Computed values

With rMS-RPBEl, we obtain for PdCu2Au2 (No. 12) (remark: doubtful: it includes the strain energy of another functional's geometry) an energy of mixing from PdCu4 and PdAu4 in the I4/m structure of -31.79 meV/atom.